First-principles data

According to r²SCAN+rVV10, a freestanding (10-10)-oriented α-Al2O3 (corundum structure, R-3c) film 12 cation layers thick (indexed in a 4.8 × 4.8 × 13.0 Å basis, double-sided H2O adsorption, 3 per side per 62 Å² cell) (remark: not checked against measurements) has a cation Bader charge averaged over cation layer 1 on both sides (layer 1 = outermost) of 2.50 e, a cation Bader charge averaged over cation layer 2 on both sides (layer 1 = outermost) of 2.51 e, a cation Bader charge averaged over cation layer 3 on both sides (layer 1 = outermost) of 2.52 e, a cation Bader charge averaged over cation layer 4 on both sides (layer 1 = outermost) of 2.52 e, a cation Bader charge averaged over cation layer 5 on both sides (layer 1 = outermost) of 2.52 e and a cation Bader charge averaged over cation layer 6 on both sides (layer 1 = outermost) of 2.52 e.
According to rev-vdW-DF2, the dissociation step *CC(O)CC(C)O → *CC(C)O + *CCO on the (321) facet of Mo (remark: not checked against measurements) has a ΔrE for separately adsorbed species of -0.15 eV.
According to ωB97M-V//ωB97X-D3(BJ), gas-phase BF2Cl fragmenting into BF2 and atomic chlorine (remark: not checked against measurements) has a bond dissociation energy D_0 of 5.31 eV.
At the one-shot HSE06 on r²SCAN+rVV10 orbitals and geometries level, a free-standing (010) slab of polar orthorhombic (Pca21) HfO2 with 6 cation layers (clean slab at +3% equibiaxial strain, polar axis along [001]) (remark: not checked against measurements; it may have no barrier to the lower form; only metastable) shows a surface energy (mean of both faces, relative to the equally strained crystal) of 1.79 J/m2 and a ΔE vs. unstrained bulk m-phase (P21/c) of 655.7 meV per cation.
According to ωB97M-V//r²SCAN+rVV10, the ligand transfer F* + Hacac → acac* + HF, which hands acac to a top La atom (originally bonded to 9 F) on (0001) surface of LaF3 (surface area of 1.33 nm² per cell) (remark: r2SCAN+rVV10 missed its lab check on barriers; a higher saddle may lie on the way; a lower path may exist; other bonds change too; the product has a lower form) has an overall barrier height with desorption, max(Ej − Ei) for state j after state i of 1.60 eV.
At the LAK ΔSCF on r²SCAN geometries level, an In atom (with a share of the trapped electrons; neighbours O at 2.13, 2.21, 2.22 and 2.42 Å; nearest metal Ga at 2.69 Å; 2.03 Å from the defect) at an O vacancy (charge 0; the missing O was bonded to 1 In, 1 Ga and 1 Zn; nearest metals Ga at 1.4 Å, Zn at 2.0 Å, In at 2.0 Å, In at 3.3 Å and Zn at 3.4 Å) in amorphous In-Ga-Zn oxide (In:Ga:Zn = 2:3:1) (remark: not checked against measurements; a learned potential made the glass) shows an In 3d chemical shift in binding energy, referenced to the average of all In sites in the defect-free film of -0.30 eV.
At the transition-state theory on r²SCAN+rVV10 level, the reaction C2H5* → C2H4 + H* at a full inhibitor layer of iodoethane (bound by EtI → C2H5* + I*; 2.7 per nm²) on clean copper (111) surface (A = 1.48 nm² per cell) (remark: this method missed its lab check on layers' densities and losses) shows an Arrhenius activation energy in the forward direction at 250 °C of 0.65 eV, a log10(A/s⁻¹) for the forward reaction at 250 °C of 12.8, a 250 °C rate constant in the forward direction, as log10(k/s⁻¹) of 6.5, a log10 of the rate constant of the reverse reaction in s⁻¹ at 250 °C of 10.4, an activation energy from the local Arrhenius slope for gaseous product desorption at 250 °C of 0.36 eV and a log10 of the prefactor of desorption of the gaseous product in s⁻¹ at 250 °C of 16.0.
According to transition-state theory on r²SCAN+rVV10, the reaction N-H* + MoO2Br2 → N-MoO2Br* + HBr on AlN(0001) with three NH2 and one NH3 per four surface Al atoms (lateral cell area 1.00 nm², under 10 Pa of gas) (remark: this method missed its lab check on sticking probabilities; includes a surface proton's move; the adsorbed by-product has given its proton to another atom; the polar slab has an unscreened field) has a lg(r_net / s⁻¹) per site, competing pathways excluded, T = 150 °C of 0.2, a lg(r_net / s⁻¹) per site, competing pathways excluded, T = 250 °C of 0.4, a lg(r_net / s⁻¹) per site, competing pathways excluded, T = 350 °C of 0.4 and a lg(r_net / s⁻¹) per site, competing pathways excluded, T = 450 °C of 0.3.
According to DD-r²SCAN, interstitial Si in 4H-SiC in P63mc (net spin 0 μB at charge +4 and 1 μB at charge +3, in a metastable form at charge +4) (remark: one charge is never the lowest (negative U); an unsure charge correction) has a (3+/4+) defect level above the top of the valence band of 0.11 eV and a (3+/4+) defect level below the bottom of the conduction band of 3.39 eV.
At the r2SCAN meta-GGA level, Si3Ge (P-4m2) with Al on 2.08% of the Si sites (7.5×10²⁰ cm⁻³) (ordered alloy, periodic array of neutral dopants, site beside 2 Si and 2 Ge, at the undoped r2SCAN lattice, site symmetry mm2, no spin-orbit coupling) (remark: the same calculation in HSE06 missed its lab check; another form is close in energy, and other methods may prefer it) shows a calculated bandgap shift upon doping, measured between the host-like band edges of -0.046 eV.
According to rev-vdW-DF2, the NH2(ads) layer on ZrSi2(021) (Si-term., c < a < b) (in-plane cell area 0.92 nm²) (remark: not checked against measurements; the surface itself rearranges; at best metastable in rev-vdW-DF2; may be far too high, as forms that rebuild the surface were set aside) has an average formation energy per adsorbate with respect to NH3 and H2 gases, 15.3 adsorbates/nm² of -0.20 eV.
At the HSE06//r²SCAN+rVV10 level, the removal of one surface atom as H2O(g) on hydroxylated anatase TiO2(001) with 4.7 terminal OH/nm² after adsorption of 6.2 HCl/nm² (surface area of 1.28 nm² per cell) (remark: not checked against measurements; an upper bound) shows a removal energy at the easiest site found, with any ligands taken from the surface of 0.49 eV.
At the ωB97M-V//ωB97X-D3(BJ) level, AuF2⁻ formation by electron attachment to gas-phase AuF3 with loss of a neutral fluorine atom (remark: not checked against measurements) shows a 0 K thermochemical threshold energy of -2.49 eV.
According to transition-state theory on r²SCAN+rVV10, the reaction Si-C + HCl → Si-Cl + H-C of one molecule with one Si-C bond in OSG (SiCOH) with a Si-CH2-Si to Si-O-Si ratio of 1:3 (Si32C16O48H32 cell) (one representative site, d(Si–C) = 1.86 Å, attacked Si bound to 2 O + 2 C, leaving C to 2 H + 2 Si, ∠Si–C–X = 107°, 110°, 115°) (remark: not checked against measurements; the glass is a bond-switching model; may be several orders of magnitude too high; rough, as the saddle's unstable mode wasn't resolved; no tunnelling or back reaction) has a common logarithm of the rate constant in s⁻¹ at T = 25 °C, given a molecule neighboring the bond of -17.5 and a log10 per-bond rate (s⁻¹, equilibrated with 1 bar of gas, 25 °C) of -26.4.
At the r²SCAN+rVV10 level, the reaction O-MoOCl3* + H2O + H2O → O-MoOCl2(OH)* + HCl + H2O (co-reactant's ligand exchange; following O-H* + MoOCl4 → O-MoOCl3* + HCl; the grafted Mo is bonded to one O of the surface) on low-cristobalite SiO2(101) with 4.9 single silanol groups per square nanometre (A = 1.63 nm² per surface cell) (remark: this method missed its lab check on barriers; a lower path may exist; no saddle was found) shows an Ea (relative to the adsorbed state) of 1.82 eV.
According to rev-vdW-DF2, B substituting for one Cu atom at a depth of 1.0 Å in Al-terminated θ-CuAl2(001) has a vertical position of B above the clean surface's outermost atoms of -1.24 Å, an off-site displacement of B of 0.26 Å, a d_min(B–Cu) of 2.22 Å, a d_min(B–Al) of 2.36 Å, a net charge on boron (Bader partitioning) of -2.45 e and a max. host atom displacement of 0.33 Å.
According to r²SCAN+SOC, Hf5Si3 in No. 193 (r²SCAN geometry) has a ballistic conductance per unit area across the (0001) plane of 0.370 ×10¹⁵ S/m², a ballistic conductance per unit area across the (10-10) plane of 0.250 ×10¹⁵ S/m², a ballistic conductance per unit area across the (11-20) plane of 0.247 ×10¹⁵ S/m² and a ballistic conductance per unit area across the (10-11) plane of 0.350 ×10¹⁵ S/m².
At the r²SCAN-D4//PBE0-D3(BJ) level, the gas-phase reaction TaCl4(O2CH) → TaHCl4 + CO2 (remark: not checked against measurements) shows an enthalpy change of the reaction at 298 K of 118.8 kJ/mol.
According to rev-vdW-DF2//PBE0-D3(BJ), the gas-phase reaction Al(CH3CH2CH2CH2)(CH3)2 → Al(CH3) + CH3CH2CH2CH2CH3 (remark: not checked against measurements) has a molar reaction enthalpy at 298 K of 128.3 kJ/mol.
At the RPBE//rev-vdW-DF2 level, the reaction CHCHC* → CHC* + CH* on Ni(111) (remark: not checked against measurements) shows a ΔrE for separately adsorbed species of -0.03 eV.
At the optB88-vdW//rev-vdW-DF2 level, Al(C2H5)2Cp adsorbed on Al-terminated γ-TiAl(110) (remark: the same calculation in rev-vdW-DF2 missed its lab check; some starts fell apart, so it may be short-lived) shows a formation energy (against Al(C2H5)2Cp(g)) of -1.19 eV and a formation energy, ΔE_form, using solid Al, CH4 gas and H2 gas as references of 7.22 eV.
At the HSE06 on r²SCAN geometries level, an O atom (bonded to 2 In and 1 Ga; 3.11 Å from the defect) at an O vacancy (charge 0; the missing O was bonded to 2 In and 2 Zn; nearest metals In at 1.5 Å, Zn at 2.3 Å, In at 2.3 Å, Zn at 3.3 Å and Ga at 3.4 Å) in InGaZnO4 in a low-density amorphous state at 5.24 g/cm³ (remark: such values missed their lab check; a learned potential made the glass) shows a ¹⁷O quadrupole coupling C_Q (eQV_zz/h) of 5.44 MHz.
According to ωB97M-V//ωB97X-D3(BJ), gaseous SiI4 (name: silicon tetraiodide) has an I 5p AO contribution to the ionized MO (vertical ionization) of 100 % and a root-mean-square (RMS) radius of the orbital from which the electron is removed in vertical ionization of 2.6 Å.
According to r²SCAN+rVV10, the reaction O-H* + Hf(MeCp)2Me(OMe) → O-Hf(MeCp)2(OMe)* + CH4 (Hf(MeCp)2Me(OMe) = methoxo(methyl)bis(methylcyclopentadienyl)hafnium) on amorphous Ta2O5 with 4.7 OH/nm² (A = 1.27 nm² per cell) (remark: one patch of a glass that a learned potential made; the slab has a lower form) has a dTS(H–C) of the bond formed in the reaction of 1.49 Å, a dTS(Hf–O) of the bond formed in the reaction of 2.17 Å, a dTS(O–H) of the bond cleaved in the reaction of 1.11 Å, a dTS(Hf–C) of the bond cleaved in the reaction of 2.52 Å, a lower bound on the magnitude of the imaginary vibrational frequency at the transition state of 785 cm-1 and a ZPE correction to the transition-state energy, relative to the separated reactants of 0.05 eV.